Simulation summary

Si(100)-(2×1), with one H on each dimer atom, etch step (*Si)2(*SiH)Si• + HBr(g) → (*Si)2(*SiH)SiBr + H(g) (the dangling bond taking Br from HBr), 1.18 nm² cell by r2SCAN+rVV10 => Si-Br distance at the transition state (a bond that the reaction forms) 2.36 Å, scissile Br–H bond length in the transition structure 1.90 Å, TS imaginary frequency (lower bound) 324 cm⁻¹